Calculated properties

We ran transition-state theory on HSE06-D3(BJ)//r2SCAN+rVV10 on the reaction SiH2Cl2(g) → SiHCl2* + H* (dissociative adsorption) at the two atoms of one dimer (bare Si and bare Si) on Br/Si(001)-(2×1), Br-covered everywhere but the reaction site (lateral cell area of 2.36 nm²) (remark: r2SCAN+rVV10 missed its lab check on barriers) and found that its log10 of the rate constant of crossing the barrier in s⁻¹ (from the adsorbed state, 800 °C) is 10.4 and its log10 of the rate constant of crossing the barrier in s⁻¹ (from the adsorbed state, 1000 °C) is 10.7.